First-principles data

## bare Ta(110) surface, ordered monolayer of the amine C6H7N (R-NH2 → RNH2*, R = phenyl), molecules packed at 5.21 per nm², 2 to a cell
r2SCAN+rVV10 on rev-vdW-DF2 geometries results
remark: not checked against measurements
bare-substrate work function: 5.02 eV

## polar o-ZrO<sub>2</sub> with 12.5% of the cations replaced by Ti, (001) film, +2% biaxial strain, Zr<sub>28</sub>Ti<sub>4</sub>O<sub>64</sub> SQS cell, homogeneous polarization switching via Pbcm with O crossing the cation planes
r2SCAN+rVV10 results
average displacement of the anions with respect to the cations: 0.867 angstrom
effective charge per anion over the polarization reversal path: -2.07 e

## gaseous SF, name: sulfur monofluoride
G0W0@ωB97X-D3(BJ)//ωB97X-D3(BJ) results
remark: not checked against measurements
binding energy of occupied level 1, counted from the highest, with levels of like energy grouped: 10.2 eV
binding energy of occupied level 2, counted from the highest, with levels of like energy grouped: 10.7 eV
binding energy of occupied level 3, counted from the highest, with levels of like energy grouped: 11.8 eV
binding energy of occupied level 4, counted from the highest, with levels of like energy grouped: 16.6 eV
binding energy of occupied level 5, counted from the highest, with levels of like energy grouped: 17.0 eV
binding energy of occupied level 6, counted from the highest, with levels of like energy grouped: 17.2 eV

## reaction Ir(EtCp)(cod)* → Ir(EtCp)* + cod* on Ir(211) precovered with 7.7 CO per nm², 1.82 nm² cell, cod: 1,5-cyclooctadiene
optB88-vdW//rev-vdW-DF2 results
remark: the same calculation in rev-vdW-DF2 missed its lab check on clean surfaces' barriers; the path may rise further; only an estimate, as no saddle converged
intrinsic activation energy of the surface step, from the adsorbed reactant: 3.41 eV
transition-state energy relative to the gas-phase reactant: 1.34 eV

## amorphous In-Zn oxide (In:Zn = 1:2), O atom (bonded to 1 In and 3 Zn at 1.94 to 2.10 Å), defect-free, quenched sample 6
r²SCAN results
remark: such values missed their lab check; a learned potential made the glass
C_Q(¹⁷O): -1.62 MHz
asymmetry parameter η of the electric field gradient tensor: 0.51

## one sulfur atom introduced into the amorphous Ta<sub>4</sub>N<sub>5</sub> structure, in one cell, at the most stable site, with nearby atoms Ta 2.44, Ta 2.51, Ta 2.59, Ta 2.69, N 2.78, Ta 3.07 Å away
r²SCAN results
remark: a most stable site has a host atom moved to another place, and a lower one may have been missed; a learned potential made the glass
S vibrational frequency (frozen host, lowest of three modes): 238 cm-1
frequency of the second-lowest of the three sulfur vibrational modes with the host held fixed: 292 cm-1
highest of the three normal-mode frequencies of sulfur in a rigid host: 376 cm-1

## clean (10-10)-oriented AlN surface, Al atom (bonded to 2 C, and to N of the surface) of intact adsorbed AlEt3, θ = 1.08 nm⁻²
PBEsol ΔSCF on r2SCAN+rVV10 geometries results
remark: its lab check passed, but had no case like this; partly dissociated, with a bond stretched by over 18%; its calibration, in a metal, may not carry over; at best metastable, as a reacted form is lower
Al 2p3/2 core ionization energy (relative to the vacuum level of the surface with no adsorbate, calibrated using one experimental peak): 78.07 eV

## amorphous In-Ga-Zn oxide (In:Ga:Zn = 1:2:1), O atom (neighbours Ga at 1.83 Å (which has 4 O), Ga at 1.90 Å (5 O), Zn at 2.02 Å (3 O); 3.66 Å from the defect) at an O vacancy holding one H (charge -1; as H on metal; the missing O was bonded to 1 In, 1 Ga and 1 Zn; nearest metals Ga at 1.8 Å, Zn at 2.1 Å, In at 2.6 Å, Zn at 3.0 Å and Ga at 3.2 Å)
LAK on r2SCAN geometries results
remark: such values missed their lab check; a learned potential made the glass; it may ionize in a larger cell; metals trap two of the electrons, and in HSE06 such forms are almost never as stable as charge +1; the sign means little, as η is near 1
C_Q(¹⁷O): -3.66 MHz
asymmetry parameter η of the electric field gradient tensor: 0.89

## rutile TiO<sub>2</sub> codoped with 1 La_Ti and 1 Cl_O per 16 f.u., single-domain Cm phase, lowest-energy configuration sampled, clamped at its stress-free lattice, 0 K, parent rutile axes ordered a ≤ b
r2SCAN+rVV10 with PBEsol's Born charges and ε∞ results
remark: this method missed its lab check; the rutile cell can't hold a distortion that may lower it; a very soft mode makes the permittivity uncertain along one axis; functionals disagree on whether it's polar; the cell is polar, so this may be a frozen ferroelectric's response; its symmetry isn't settled; undoped rutile TiO2 comes out much too soft
lower bound on the mean static permittivity: 110
lower bound on the static permittivity along a: 120
lower bound on the static permittivity along b: 120
c-axis static dielectric constant: 106

## amorphous In-Ga-Zn oxide (In:Ga:Zn = 1:4:1), Ga atom (bonded to 4 O at 1.80 to 1.94 Å), defect-free, quenched sample 7
r²SCAN results
remark: such values missed their lab check; a learned potential made the glass
gallium-71 quadrupolar coupling C_Q: -24.1 MHz
asymmetry parameter η of the electric field gradient tensor: 0.35

## interstitially incorporated In in amorphous W<sub>64</sub>B<sub>20</sub>N<sub>16</sub>, seeded in the largest open-volume sites and relaxed, site-averaged
RPBE on r2SCAN geometries results
remark: not checked against measurements; a learned potential made the glass
solution energy relative to bulk In: 2.44 eV

## hydrolytic cleavage of the silicon–oxygen bond of the SiO<sub>2</sub> model compound Si(OH)<sub>3</sub>-OSi(OH)<sub>3</sub> by H<sub>3</sub>O⁺ in aqueous acid, 6 extra explicit H2O, [etchant] = 1 M, associative alternative to the lowest pathway found
PBE0-D3(BJ)/SMD//B3LYP-D4 results
remark: this method missed its lab check; probably too high, as the hydronium must stay beside the bond
activation free energy at 25 °C (largest rise from the reactants or any earlier minimum): 80.9 kJ mol⁻¹

## α-quartz O<sub>2</sub>Si [P3<sub>2</sub>21], point defect Re<sub>Si</sub>, charge +1, spin 1, about C2 symmetry, nucleus: O with 2 Si at 1.60 to 1.62 Å, 3.52 Å from the atom with the most spin, mean of 2 alike
HSE06 results
isotropic part of the ¹⁷O hyperfine tensor: -0.40 MHz
¹⁷O anisotropic HFCC A<sub>aniso</sub> (A∥ = A<sub>iso</sub> + 2A_aniso): -0.28 MHz
quadrupolar coupling constant χ of oxygen-17: -5.25 MHz
η<sub>Q</sub>: 0.30
atomic spin population (Voronoi partitioning): 0.002 electrons
p-projected spin magnetization within the atom's PAW sphere: 0.001 electrons

## aqueous conversion of [Sn(C2H3O2)(OH)(H2O)] (distorted trigonal pyramidal, singlet, ligand bound by 1 carboxyl O) to [Sn(C2H3O2)(OH)(H2O)] (seesaw, singlet, ligand bound by 2 carboxyl O), ligand, in any protonation state: acetate
ωB97M-V/SMD//B3LYP-D4 with no outer waters results
remark: not checked against measurements
standard-state Gibbs free energy change (25 °C): -2.3 kJ mol⁻¹

## monoclinic Ga<sub>2</sub>O<sub>3</sub>, (Ge<sub>Ga</sub> + Fe<sub>Ga</sub>) complex, charge 0, spin 2, on the Ga site with 4 O at a mean 1.84 Å and the Ga site with 6 O at a mean 2.00 Å, about C1 symmetry, nucleus: O with 3 Ga at 1.85 to 2.06 Å and 1 Fe at 2.09 Å, 2.09 Å from the atom with the most spin, mean of 2 alike
PBEsol on HSE06 geometries results
isotropic part of the ¹⁷O hyperfine tensor: -9.27 MHz
¹⁷O anisotropic HFCC A<sub>aniso</sub> (A∥ = A<sub>iso</sub> + 2A_aniso): -2.25 MHz
atomic spin population (Voronoi partitioning): 0.060 electrons

## α-GaN, (Mn<sub>Ga</sub> + As<sub>N</sub>) complex, charge -1, spin 5/2, about C3v symmetry, nucleus: Ga with 4 N at 1.90 to 1.96 Å, 3.23 Å from the atom with the most spin, mean of 6 alike
PBEsol on HSE06 geometries results
⁶⁹Ga quadrupolar coupling constant C<sub>Q</sub>: -14.5 MHz
atomic spin population (Voronoi partitioning): 0.014 electrons